First-principles data

1. KAgSe (P4/nmm, No. 129), (100)-oriented surface, 13.3 Å thick: DFT-r2SCAN ionization potential 3.66 eV
2. Hg2Zn3Te5 (Cm), (010) surface, 8.8 Å film: DFT-PBEsol ionization potential 5.08 eV
3. YbCeSe3 (Cmcm, No. 63), (110)-oriented surface, 7.6 Å thick: DFT-r2SCAN (remark: 4f levels left out) ionization potential 5.20 eV
4. CdZn2SSe2 (I-4m2, No. 119), (100)-oriented surface, 8.0 Å thick: DFT-PBEsol ionization potential 5.63 eV
5. K2CdSiTe4, (100) film, about 13 Å thick (on the ordered crystal's own axes), with Se for the outermost Te: TASK ionization potential 5.39 eV
6. Sr2RuH6 (Fm-3m, No. 225), (110)-oriented surface, 5.3 Å thick: DFT-r2SCAN ionization potential 3.89 eV
7. GaSiO3 (P-31m), (11-20) surface, 4.7 Å film: WC (remark: doubtful: the cells may differ in a second way, such as a distortion that only some of them made, so their differences needn't come from the stated change) ionization potential 6.97 eV
8. Fr5HF4 (I4/m), (110) surface, 13.7 Å film: DFT-PBEsol ionization potential 3.13 eV
9. Ba2SeH2 (P-3m1, No. 164), (10-11)-oriented surface, 10.4 Å thick: DFT (LDA) ionization potential 3.25 eV
10. InP (P42/mnm, No. 136), (100)-oriented surface, 10.8 Å thick: DFT-PBEsol ionization potential 5.27 eV [experiment: InP (F-43m): ionisation energy = 5.65 eV ((100) face, cleaned and annealed surface, UV photoemission)]
11. NaHgF3 (R3c, No. 161), (11-20)-oriented surface, 11.7 Å thick: DFT-HSE06 ionization potential 8.37 eV
12. HfSnPtSe6, Pb substituting for Sn in a sheet, 1 in 4: MS1 ionization potential 5.94 eV
13. Fe2HfF8 (I-42m, No. 121), (110)-oriented surface, 10.4 Å thick: DFT-r2SCAN ionization potential 5.35 eV
14. Cs2Cd2OSe2 (C2/m), (010) surface, 8.7 Å film: EV93 ionization potential 3.95 eV
15. BaCa2P2 (P-3m1, No. 164), (10-11)-oriented surface, 3.6 Å thick: vdW-DF2 ionization potential 3.51 eV
16. KGdTe4 (P4/nbm), (100) surface, 10.1 Å film: DFT-r2SCAN ionization potential 4.98 eV
17. CdSnO3 (P21/m, No. 11), (010)-oriented surface, 11.4 Å thick: HSEsol ionization potential 6.74 eV
18. Rb2PdCl3I (Amm2), (110) surface, 10.3 Å film: WC ionization potential 5.08 eV
19. Li4SeO5 (C2/c, No. 15), (001)-oriented surface, 7.8 Å thick: DFT-r2SCAN ionization potential 5.69 eV
20. ScBi2S4Cl (C2/m, No. 12), (010)-oriented surface, 7.8 Å thick: DFT-HSE06 ionization potential 6.87 eV
21. Cd4ZnSe2Te3 (Imm2), (010) surface, 4.4 Å film: DFT-r2SCAN ionization potential 5.61 eV
22. Rb2MgCl2I2 (I4/mmm), (100) surface, 12.7 Å film: HISS+SOC ionization potential 6.13 eV
23. Pb3SnSe2Te2 (Cm, No. 8), (010)-oriented surface, 6.6 Å thick: HISS ionization potential 4.83 eV
24. TlHgCl3 (Pnma, No. 62), (010)-oriented surface, 6.4 Å thick: DFT-HSE06 ionization potential 7.44 eV
25. NaHgPS4 (I-4, No. 82), (100)-oriented surface, 15.9 Å thick: HISS (remark: doubtful: the cells may differ in a second way, such as a distortion that only some of them made, so their differences needn't come from the stated change) ionization potential 6.58 eV
26. Fr2RbSb (P63/mmc, No. 194), (0001)-oriented surface, 6.0 Å thick: r2SCAN+D3(BJ) ionization potential 1.87 eV
27. CuHgSI (Pna21, No. 33), (100)-oriented surface, 10.6 Å thick: SCAN+rVV10 ionization potential 5.31 eV
28. Cs2SnCl6 (P-3m1, No. 164), (10-10)-oriented surface, 6.2 Å thick: r2SCAN+SOC ionization potential 6.50 eV
29. Lu2ZrO5, (001)-oriented slab, approximately 11 Å thick, indexed in the ordered unit cell, with Y on the outermost Lu sites: MS1 ionization potential 4.33 eV
30. RbLiSe (P4/nmm, No. 129), (100)-oriented surface, 6.8 Å thick: DFT (LDA) ionization potential 4.24 eV
31. AgNO3 (P21212), (001) surface, 10.2 Å film: r2SCAN+SOC ionization potential 6.75 eV
32. Cd3STe2 (P3m1, No. 156), (11-20)-oriented surface, 11.1 Å thick: r2SCAN+D3(BJ)-ATM ionization potential 5.63 eV